DFT results

At the WC level, monoclinic Bi<sub>2</sub>RuAlO<sub>6</sub> in C2/m, #12 shows a density of states within about 0.2 eV of the Fermi level of 0.322 states/eV per atom and a spin polarisation near the Fermi level of -24.46 %.